* NaNiMnSe3 in #11: DFT-r2SCAN Ni local moment -1.01 Bohr magnetons, Mn local moment 3.75 Bohr magnetons